Computed values

- the reaction W((CH3)3CN)2(N(CH3)2)2* → W((CH3)3CN)(N(CH3)2)2* + (CH3)3CN* on Si-terminated tetragonal WSi2(112): RPBE//rev-vdW-DF2 (remark: this method puts whole depositions too far uphill) surface reaction energy ΔE, each adsorbate in its own cell -1.07 eV
- Al(CH<sub>3</sub>)ClI* dissociation into AlClI* and CH<sub>3</sub>* on the Al-terminated θ-CuAl<sub>2</sub>(001) surface: RPBE//rev-vdW-DF2 (remark: this method puts whole depositions too far uphill) surface reaction energy ΔE, each adsorbate in its own cell 0.16 eV
- bare CoSi<sub>2</sub>(111) with the surface stacking sequence Si/Co/Si, reaction H2 → H* + H*, A = 1.10 nm² per cell: r²SCAN+rVV10 (remark: not checked against measurements) reaction energy with the products still adsorbed, referenced to the separated reactants -0.82 eV
- dissociation of adsorbed AlH<sub>2</sub> into adsorbed AlH and an adsorbed H atom on Al-terminated γ-TiAl(110): r²SCAN+rVV10//rev-vdW-DF2 (remark: this method puts whole depositions too far uphill; the slab's lower magnetic state isn't used) surface reaction energy ΔE, each adsorbate in its own cell -0.61 eV